Calculated properties

CrCoRh6 (P4/mmm), neutral Rh vacancy, site 2f at 0 0.5 0, Rh-rich by r2SCAN meta-GGA -> unrelaxed formation energy 1.98 eV
NpSr2Cs3Se6 (C2/m, no. 12) by r²SCAN+rVV10 shifted to the HSE06 gap -> refractive index at 589 nm (at 35° from c) 2.45, refractive index at 589 nm (at 52° from a) 2.55, refractive index at 589 nm (along b) 3.03
ordered AgGe0.5Si0.5Te2 (Fmm2, no. 42) by r²SCAN+rVV10 shifted to the HSE06 gap -> refractive index at 589 nm 2.94
hcp Dy (P63/mmc) by r²SCAN+rVV10 -> lattice constant a 3.578 Å, lattice constant c 5.709 Å; vs expt.: a = 3.58, c = 5.66 Å (hcp, 298 K)
GaIrSr (P4/nmm, no. 129) by r2SCAN meta-GGA -> quadrupole coupling size (Ir) 505 MHz, highest NQR line (Ir) 253 MHz
Ta2MgO6 (Pbcn, no. 60), Ta-site W by r²SCAN with HSE06 band edges -> transition level above valence band (+1/0) 4.03 eV, transition level below conduction band (+1/0) 1.73 eV, transition level above valence band (0/-1) 5.03 eV, transition level below conduction band (0/-1) 0.73 eV, transition level above valence band (-1/-2) 5.24 eV, transition level below conduction band (-1/-2) 0.52 eV
Ti2VZn (P4/mmm) by r²SCAN + spin-orbit coupling -> magnetic anisotropy constant 0.083 MJ/m³, magnetic anisotropy energy 0.032 meV per magnetic atom
MgSrGe (Pnma, no. 62), Sr self-interstitial by HSE06 hybrid DFT (remark: further charges may be stable) -> transition level above valence band (+2/+1) 0.37 eV, transition level below conduction band (+2/+1) 0.02 eV, transition level above valence band (+1/0) 0.39 eV, transition level below conduction band (+1/0) 0.00 eV
MnLiBr3 (P21/m, no. 11) by r²SCAN+U+rVV10 -> Curie Weiss temperature -13 K
RhRuMnSi (F-43m, no. 216) by r²SCAN + spin-orbit coupling -> magnetic anisotropy constant -0.038 MJ/m³, magnetic anisotropy energy -0.012 meV per magnetic atom
tetragonal InKRb2F6, holes by HSE06 + spin-orbit coupling (remark: The holes are so heavy that they may hop rather than move in bands, which the calculation assumes) -> highest power factor over relaxation time (300 K) 24 ×10¹⁰ W/(m K² s), highest power factor over relaxation time (600 K) 22 ×10¹⁰ W/(m K² s), highest power factor over relaxation time (900 K) 18 ×10¹⁰ W/(m K² s)
Sr7HfB6O18 (R-3, no. 148), Hf-site Ni by r²SCAN with HSE06 band edges (remark: further charges may be stable) -> transition level below conduction band (-3/-4) 0.12 eV
V3Ni12Al (P-6m2) by r²SCAN + spin-orbit coupling -> magnetic anisotropy constant -0.072 MJ/m³, magnetic anisotropy energy -0.039 meV per magnetic atom
Ti2Ga2O7 (P21/c, no. 14) by r2SCAN meta-GGA -> electron polaron mass 15 m_e
OsMgAcO6 (P312, no. 149) by r²SCAN shifted to the HSE06 gap -> refractive index at 589 nm 1.58
Sn4AuAs2 (P-1, no. 2), 197Au Mössbauer spectrum by r²SCAN+rVV10 -> quadrupole splitting (Au) 0.66 mm/s, field gradient Vzz (Au) 5.62 ×10²¹ V/m², field gradient's asymmetry (Au) 0.83